AlCo [Pm-3m], under uniaxial compression along [111], all other stress components relaxed by DFT-PBEsol (remark: past the first instability in r2SCAN) -> compressive load per unit instantaneous area at 30% axial shortening 410.1 GPa